| formula | symmetry | system | theory | remark | result |
|---|---|---|---|---|---|
| zinc-blende Si0.5Ge0.5 | - | (B_Ge + V_Si) complex, ordered alloy, total magnetic moment 1 μB for q = 0 and 2 μB for q = -1 | DD-r2SCAN + one-dimensional multiphonon theory with HSE06 coupling | the spin is unsure; from an extrapolated curve; other routes probably dominate; such values missed their lab check badly, and real capture can be far faster | direct multiphonon electron capture cross-section at room temperature, charge state 0 1.5e-24 cm² |
| amorphous Si3N4 with 4.3 NH2 and 4.3 NH per nm² | - | full inhibitor layer of octylphosphonic acid (bound by OctPO3H2 + NH2* → PC8H18O3* + NH3), 1.16 nm² cell, 4.3 molecules per nm² | r2SCAN+rVV10 | one patch of a glass that a learned potential made; some protons have moved; the slab has a lower form | fractional surface coverage by the molecules' van der Waals spheres 1; largest pinhole diameter 0.0 angstrom; average height of each molecule's highest atom above the surface 10.4 angstrom |
| gas-phase reaction ZrCp2Cl2 + NH3 → ZrCpCl2(NH2) + CpH | - | - | transition-state theory on PBE0-D3(BJ) | not checked against measurements; the barrier from the reactants' complex may be much higher | common logarithm of the pseudo-unimolecular rate constant in s⁻¹ at 200 °C with the co-reactant at 100 Pa -12.0; common logarithm of the pseudo-unimolecular rate constant in s⁻¹ at 300 °C with the co-reactant at 100 Pa -9.4; common logarithm of the pseudo-unimolecular rate constant in s⁻¹ at 400 °C with the co-reactant at 100 Pa -7.6 |
| TlPd2 | Pnma, no. 62 | r²SCAN meta-GGA geometry, axes labelled c, a, b from longest to shortest | r2SCAN + spin-orbit coupling | - | ballistic conductance per unit area across the (001) plane 0.587 ×10¹⁵ S/m²; ballistic conductance per unit area across the (100) plane 0.310 ×10¹⁵ S/m²; ballistic conductance per unit area across the (010) plane 0.509 ×10¹⁵ S/m²; ballistic conductance per unit area across the (110) plane 0.455 ×10¹⁵ S/m²; ballistic conductance per unit area across the (101) plane 0.423 ×10¹⁵ S/m²; ballistic conductance per unit area across the (011) plane 0.568 ×10¹⁵ S/m² |